{"compound": "pyrite-type ruthenia", "system": "W_Ru, sublattice concentration 1/8", "method": "r²SCAN", "energy of substitution [eV]": -2.8}